DFT results

BiSbO4 [P-4m2], at 4 GPa by GGA-PBE => relative volume change -3.495 %
CoW [#187] by GGA-PBEsol => calculated density 15.44 g/cm³, mean distance to the closest neighbouring atom 2.598 Å, lattice constant a 2.690 Å, unit cell dimension c 4.166 Å, average Co-site bond length (12 nearest neighbors) 2.644 Å
ReWSSe3 [#156] by PBE+D3(BJ) => E_form -0.4 eV per atom
In3PAsSb [#44], biaxially strained by +0.75% in the (001) plane by PBEsol+D3 => strain energy 0.733 meV/atom, mean in-plane stress σ_∥ (positive = tensile) 0.522 GPa
Ga3AsSb2 [#119], -2.4% [001] uniaxial strain by r²SCAN (remark: doubtful: the differences between the cells may be largely numerical noise or rounding; without LO-TO splitting) => highest-frequency Γ mode without LO–TO splitting 244 cm-1
lead zirconate [#99] by DFT-LDA => calculated electronic band gap 2.1 eV
TiVO4 [Pmn21] by CHGNet 0.3.0 (machine-learned potential) => total energy with respect to the I-4m2 structure -0.59 meV/atom
Li2HfTa [Pmm2] by GGA-PBEsol => DOS within ~0.2 eV of E_F 0.616 states/eV per atom, average band velocity magnitude at E_F 4.563 10⁵ m/s
TiCdCl6 [#166] by GGA-PBE => calculated electronic band gap 1.8 eV
SrBaF4 [#129], biaxially strained by +1% in the (001) plane by GGA-PBEsol => calculated electronic band gap 6.6 eV
InScN2 [#8] by PET-MAD-S 1.6+D3(BJ) (machine-learned potential) => bulk modulus B 200 GPa
GeBi2Se2Te2 [R3m] by r²SCAN => calculated electronic band gap 0.3 eV
WTeO6 [#148], biaxially strained by +2% in the (0001) plane by HSE06@PBE => calculated electronic band gap 2.9 eV
zinc-blende ZnS [F-43m], at 2 GPa by r²SCAN => calculated direct band gap 2.847 eV; vs measured: ZnS (sphalerite, F-43m): band gap 3.8 eV (p-type)
1T-hafnium diselenide [#164] by HSE06@PBE => calculated electronic band gap 1.0 eV; vs measured: band gap 1.1 eV
Ge3Si3N8 [#6], biaxially strained by +0.75% in the (100) plane by GGA-PBEsol => calculated direct band gap 3.260 eV
Al3AsSb2 [I-4m2] by GGA-PBE => reciprocal of the direction-averaged inverse hole effective mass 0.185 m₀
PbMgCa2Ge2 [#115], biaxially strained by +1.2% in the (110) plane by GGA-PBE => strain energy 2.015 meV/atom, mean in-plane stress σ_∥ (positive = tensile) 0.914 GPa
LuTaO4 [I-4m2] by MACE-MPA-0 (machine-learned potential) => elastic stiffness constant C44 31.11 GPa, Poisson's ratio (Voigt–Reuss–Hill average) 0.369, speed of sound (longitudinal, polycrystalline) 5.401 km s⁻¹, polycrystalline transverse sound velocity 2.459 km s⁻¹, Debye characteristic temperature from elastic data 338.8 K
cubic TaBiBa2O6 [#225] by GGA-PBE => lattice constant a 8.674 Å, calculated density 7.741 g/cm³, mean distance to the closest neighbouring atom 2.247 Å
Bi2RuFeO6 [R3] by revTPSS (remark: doubtful: it includes the strain energy of another functional's geometry) => E_form -1.1 eV per atom
HfSSe [#12], at a pressure of 1.5 GPa by GW (G0W0 from PBE) (remark: doubtful: the step to a band edge, which was taken from another method's bands, may not hold here) => calculated direct band gap 0.837 eV
FePd [#12] by EAM (force field) => lowest zone-centre optic mode frequency (negative when imaginary) 97.52 cm-1
In3P2As [#186] by r2SCAN+rVV10 (remark: doubtful: it includes the strain energy of another functional's geometry) => E_form -0.3 eV per atom